Computed values

compound & space group & system & theory & remark & average volume per atom [Å³ per atom] \\
\hline
WVSeTe3 & P3m1 & - & rev-vdW-DF2 & - & 24 \\
MnCo2Ge & Fm-3m & - & DFT (PBE) & - & 12 \\
Lu3Si2F & P-4m2 & - & PET-MAD-S 1.6 (machine-learned potential) & doubtful: it relaxed to a cell whose proportions differ from the given one's by over 8% & 22 \\
Cd4S2SeTe & Cm & uniaxial strain ∥ [010]: +3% & DFT (PBEsol) & - & 28 \\
zinc-blende SnGe & - & - & WC & - & 29 \\
Ga6S7 & P2_1/m & under 6 GPa pressure & PET-MAD-S 1.6 (machine-learned potential) & - & 17 \\
Sr2Bi2O4BrCl & Amm2 & -0.75% biaxial strain in the (001) plane & PET-MAD-S 1.6 (machine-learned potential) & - & 21 \\
LuScTa2O8 & P2 & - & MACE-MPA-0+D3(BJ) (machine-learned potential) & - & 12 \\